Compound & Symmetry & Case & Theory & Result & experiment \\
\hline
ordered Al$_{0.5}$Ga$_{0.5}$P & #115 & uniaxial strain ∥ [110]: -1.5% & GFN1-xTB (tight binding) & lowest optical phonon frequency at Γ (imaginary shown as negative) 105.1 1/cm & - \\
Al$_{3}$Ga$_{2}$P$_{3}$As$_{2}$ & #160 & - & PET-OMat-S (machine-learned potential) & lowest optical phonon frequency at Γ (imaginary shown as negative) 50.98 1/cm & - \\
SnGe3 & P-4m2 & - & GFN1-xTB (tight binding) & lowest optical phonon frequency at Γ (imaginary shown as negative) 48.66 1/cm & - \\
Zr$_{6}$TiTe$_{2}$ & #189 & - & SevenNet-0 (machine-learned potential) & lowest optical phonon frequency at Γ (imaginary shown as negative) 64.81 1/cm & - \\
ordered Si$_{0.5}$Ge$_{0.25}$Sn$_{0.25}$ & #25 & +1% equibiaxial strain in (001) & GFN1-xTB (tight binding) & lowest optical phonon frequency at Γ (imaginary shown as negative) 59.75 1/cm & - \\
GaBP$_{2}$ & #156 & - & r²SCAN & lowest optical phonon frequency at Γ (imaginary shown as negative) 128.2 1/cm & - \\
ordered Ga$_{0.2}$In$_{0.8}$N & #160 & - & PET-OMat-S (machine-learned potential) & lowest optical phonon frequency at Γ (imaginary shown as negative) 54.47 1/cm & - \\
ordered Sn$_{0.5}$Si$_{0.5}$O$_{2}$ & #65 & -1.5% (001) biaxial strain, out-of-plane dimension fixed & PET-MAD-S 1.6 (machine-learned potential) & lowest optical phonon frequency at Γ (imaginary shown as negative) 134.7 1/cm & - \\
wurtzite AlN & P63mc & - & LDA & lowest optical phonon frequency at Γ (imaginary shown as negative) 241.6 1/cm; relative permittivity ε$_{r}$ (electronic contribution, averaged over directions) 4.419; directionally averaged long-wavelength refractive index 2.102; optical birefringence (extraordinary minus ordinary) 0.050 & electronic permittivity 4.6, refractive index 2.15 (wurtzite, 300 K, infrared) \\
AlGaO$_{3}$ & #161 & +3.6% equibiaxial strain in (0001) & r²SCAN & lowest optical phonon frequency at Γ (imaginary shown as negative) 180.1 1/cm; relative permittivity ε$_{r}$ (electronic contribution, averaged over directions) 3.660; directionally averaged long-wavelength refractive index 1.913; optical birefringence (extraordinary minus ordinary) -0.062 & - \\
Na$_{2}$Be$_{3}$S$_{4}$ & #187 & - & PET-OMat-S (machine-learned potential) & lowest optical phonon frequency at Γ (imaginary shown as negative) 53.64 1/cm & - \\
Ca$_{2}$AsCl & #156 & - & PBEsol & lowest optical phonon frequency at Γ (imaginary shown as negative) 88.87 1/cm; relative permittivity ε$_{r}$ (electronic contribution, averaged over directions) 5.181; directionally averaged long-wavelength refractive index 2.276 & - \\